rVV10 gives h-boron nitride ((0001)-plane biaxial strain: +2%, cell clamped out of plane) a mean electron effective mass of 0.54 m_e.
LAK predicts that beta-tin(IV) nitride has a mean electron effective mass of 0.14 m_e.
DFT (r2SCAN) predicts that AlSc3N4 in R-3m has a mean electron effective mass of 0.31 m_e.
DFT (PBEsol) gives InSc6YN8 in C2/m ((001) in-plane biaxial strain of -1.5%) (remark: doubtful: the gap is so narrow that the bands may be inverted) a mean electron effective mass of 0.24 m_e.
DFT (PBE) gives PNb2VO10 in Pm (remark: doubtful) a mean electron effective mass of 3.57 m_e.
DFT (PBEsol) predicts that orthorhombic germanium monosulfide in Pnma ((100) in-plane biaxial strain of +3%) has a mean electron effective mass of 0.30 m_e.
As measured, BaTiO3 (P4mm) has an electron mass of 6.5 m_e (n-type). WC gives barium titanium oxide (BaTiO3) in Pm-3m (keeping the SrTiO3 lattice) a mean electron effective mass of 0.58 m_e.
DFT (PBEsol) predicts that calcite-type lutetium borate ((0001) in-plane biaxial strain of +2%) has a mean electron effective mass of 0.44 m_e.
GLLB-SC gives lithia (Li2O) in Fm-3m (external pressure of 1.5 GPa) a mean electron effective mass of 0.58 m_e.
DFT (PBE) gives AlGa4As5 in R3m (keeping the Ga4AlP5 lattice) (remark: doubtful) a mean electron effective mass of 0.35 m_e.
DFT (PBEsol) predicts that Li8HfO6 in R-3 (remark: doubtful) has a mean electron effective mass of 1.48 m_e.
SCAN gives TiMg2GeO6 in R3 (+0.8% uniaxial strain parallel to [0001]) a mean electron effective mass of 1.51 m_e.